Simulation summary

1. AcAl2 (P6_3/mmc, no. 194): r²SCAN formation energy -0.38 eV/atom
2. Ga7Sb5Se2I2 (Imm2, no. 44): r2SCAN+rVV10 density-of-states mass of the electrons 0.14 mₑ, electron mass in the lightest direction 0.10 mₑ, electron mass in the heaviest direction 0.31 mₑ, electrons' distance to the next band at their edge 0.35 eV, density-of-states mass of the holes 0.49 mₑ, hole mass in the lightest direction 0.07 mₑ